r2SCAN on HSE06 geometries run on zinc-blende SiGe (F-43m), interstitial Co, an ordered alloy, charge 0, spin 3/2, about Td symmetry, nucleus: Co with 4 Si at 2.44 to 2.45 Å and 6 Ge at 2.80 to 2.81 Å, part of the defect and with the most spin (remark: not checked against measurements) finished: quadrupolar coupling constant CQ of ⁵⁹Co = 0.00 MHz
PBEsol + Landauer transport run on P at the Σ13 (510)[001] symmetric tilt grain boundary in fcc Cu, substituting for Cu, 3.07 solute atoms per nm² (remark: the same calculation in r2SCAN missed its lab check on pure metals' clean boundaries; may not be converged) finished: excess specific resistance relative to the clean boundary = 0.225 fΩ m², Sharvin-corrected specific resistance = 0.337 fΩ m², electron reflection coefficient R (mean) = 27.6 %, specific Landauer conductance (per unit area) = 0.8199 ×10¹⁵ S/m²